{"compound": "Sn₄SbTe₇", "space_group": "P3̄m1", "method": "r2SCAN+rVV10", "worst-axis resistivity scaling figure of merit ρ_0 × λ [×10⁻¹⁶ Ω m²]": 46.8}
{"compound": "V6Mo5Rh", "space_group": "Immm", "method": "r2SCAN meta-GGA", "reflectance trough wavelength [nm]": 420, "reflectivity at the dip [%]": 57}